First-principles data

| Formula | Space group | System | Theory | Remark | Result |
|---|---|---|---|---|---|
| tetragonal Zn$_{4}$Au$_{5}$Hf | P4/mmm | Hg dopant on a Zn site (HgZn) (site 1 of 2), 1 in 16 | r²SCAN | - | density of states within about 0.4 eV of the Fermi level 0.368 states/eV per atom |
| ScIn3Ga2Al4N10 | C2 | - | MS0 | doubtful | hole mass (harmonic mean over directions) 0.941 m_e |